DFT results

HexSH adsorbed on 4H-SiC(0001), with one OH on each top Si atom, intact molecule, surface coverage 0.56 nm^-2; r²SCAN+rVV10 (remark: an idealized termination); shortest hydrogen bond (S-H···O, from the adsorbate's H to the acceptor): 2.15 Å
octafluorocyclobutane adsorbed on amorphous Al2O3 with 7.2 OH per nm², coverage 0.90 per nm², intact; r²SCAN+rVV10 (remark: one small patch, and a learned potential made the glass; the surface is metastable, as it has a lower form; a bond of the surface opens); shortest hydrogen bond (O-H···F, from the surface's H to the acceptor): 2.02 Å; largest change in C-F bond length on adsorption: 0.015 Å; largest change in C-C bond length on adsorption: 0.011 Å
benzaldehyde adsorbed on amorphous SiO2 with 2.1 OSiMe3 and 2.1 OH per nm², intact molecule, surface coverage 0.69 nm^-2; r²SCAN+rVV10 (remark: one small patch, and a learned potential made the glass; the surface is metastable, as it has a lower form; at best metastable, as a reacted form is lower in r2SCAN+rVV10); shortest hydrogen bond (O-H···O, from the surface's H to the acceptor): 1.68 Å; largest change in C-C bond length on adsorption: -0.017 Å; largest change in C-O bond length on adsorption: 0.012 Å
SiMe3(NEt2) adsorbed on amorphous Si2N2O with 1.7 NH2, 3.4 OH and 3.4 NH per nm², coverage 0.85 per nm², intact; r²SCAN+rVV10 (remark: one small patch, and a learned potential made the glass; the surface is metastable, as it has a lower form); shortest hydrogen bond (O-H···N, from the surface's H to the acceptor): 1.86 Å; largest change in Si-N bond length on adsorption: 0.033 Å; largest change in C-N bond length on adsorption: 0.019 Å
HBr on an a-InGaZnO₄ surface with an OH density of 6.9 nm⁻², intact molecule, surface coverage 0.86 nm^-2; r²SCAN+rVV10 (remark: one small patch, and a learned potential made the glass; the surface is metastable, as it has a lower form; at best metastable, as a reacted form is lower in r2SCAN+rVV10); shortest hydrogen bond (Br-H···O, from the adsorbate's H to the acceptor): 1.64 Å; largest change in Br-H bond length on adsorption: 0.069 Å
phenol adsorbed on Si(100)-(2×1), with one OH and one H on each dimer, and every OH on the same side of the row, intact molecule, surface coverage 0.85 nm^-2; r²SCAN+rVV10; shortest hydrogen bond (O-H···O, from the surface's H to the acceptor): 1.73 Å; largest change in O-H bond length on adsorption: 0.020 Å
tricarbonyl(2,3-dimethylbutadiene)ruthenium adsorbed on TiN(111), with a full layer of NH in the places of the next N, coverage 1.08 per nm², intact; r²SCAN+rVV10 (remark: an idealized termination); shortest hydrogen bond (N-H···O, from the surface's H to the acceptor): 2.28 Å
H2S adsorbed on GaN(0001), with OH on three in four of the top Ga atoms and H2O on the rest, coverage 0.95 per nm², intact; r²SCAN+rVV10 (remark: the slab has an unscreened polarization field; the surface is metastable, as it has a lower form); shortest hydrogen bond (S-H···O, from the adsorbate's H to the acceptor): 2.04 Å; largest change in S-H bond length on adsorption: 0.013 Å
Si(OEt)4 adsorbed on β-Si3N4(0001) with 6.0 F and 6.0 NH per nm², intact molecule, surface coverage 0.67 nm^-2; r²SCAN+rVV10; shortest hydrogen bond (N-H···O, from the surface's H to the acceptor): 2.14 Å
EtCOOH adsorbed on bare α-MoO3(010), coverage 0.77 per nm², intact; r²SCAN+rVV10; shortest hydrogen bond (O-H···O, from the adsorbate's H to the acceptor): 1.89 Å; largest change in C-O bond length on adsorption: -0.019 Å; largest change in C-C bond length on adsorption: 0.016 Å
BuSH adsorbed on hydroxylated anatase TiO2(001), with 4.7 terminal OH per nm², intact molecule, surface coverage 0.78 nm^-2; r²SCAN+rVV10 (remark: the real surface's reconstruction is left out); shortest hydrogen bond (O-H···S, from the surface's H to the acceptor): 2.12 Å
adsorbed HCOOH on the Si₀.₅Ge₀.₅(100)-2×1 surface with singly Cl-terminated dimers (one Cl per dimer atom), intact molecule, surface coverage 0.82 nm^-2; r²SCAN+rVV10 (remark: one random arrangement of the alloy); shortest hydrogen bond (O-H···Cl, from the adsorbate's H to the acceptor): 2.16 Å; largest change in C-O bond length on adsorption: -0.029 Å; largest change in O-H bond length on adsorption: 0.013 Å; largest change in C-H bond length on adsorption: -0.004 Å
EtOH adsorbed on Ge(100)-(2×1), with one OH and one H on each dimer, and every OH on the same side of the row, intact molecule, surface coverage 0.78 nm^-2; r²SCAN+rVV10; shortest hydrogen bond (O-H···O, from the surface's H to the acceptor): 1.71 Å; largest change in O-H bond length on adsorption: 0.017 Å
HF adsorbed on hydroxylated β-Ga2O3(010), with 5.8 terminal OH and 5.8 bridging OH per nm², coverage 0.73 per nm², intact; r²SCAN+rVV10 (remark: at best metastable, as a reacted form is lower in r2SCAN+rVV10); shortest hydrogen bond (F-H···O, from the adsorbate's H to the acceptor): 1.27 Å; largest change in F-H bond length on adsorption: 0.157 Å
SiMe2(NMe2)2 adsorbed on hydroxylated wurtzite ZnO(10-10), with 3.0 terminal OH, 3.0 bridging OH and 3.0 H2O per nm², intact molecule, surface coverage 0.75 nm^-2; r²SCAN+rVV10; shortest hydrogen bond (O-H···N, from the surface's H to the acceptor): 1.80 Å; largest change in Si-N bond length on adsorption: 0.033 Å; largest change in C-N bond length on adsorption: 0.020 Å